Computed values

According to HSE06, a vacancy of N next to interstitial H in BN [F-43m] (charge +1, spin 1/2, about C3v symmetry, nucleus: B with 4 N at 1.55 to 1.56 Å, 3.51 Å from the atom with the most spin, mean of 3 alike) (remark: in a test radical the isotropic part was over 25% off the all-electron value) has an isotropic ¹¹B hyperfine coupling constant of 6.68 MHz and an axial part b of the boron-11 hyperfine tensor (where A∥ = a + 2b) of 0.99 MHz.